Computed values

| Compound | Space group | Case | Theory | Result |
|---|---|---|---|---|
| Ca2Pt3CuAl4 | P-4m2 | point defect Va_Al[0] (site 1 of 3), cell size N_atoms = 30 | HSE12 | density of states within about 0.4 eV of the Fermi level 0.351 states/eV per atom |
| YScN2 | P-3m1 | - | r2SCAN meta-GGA | lattice constant a 3.325 Å; lattice constant c 16.29 Å |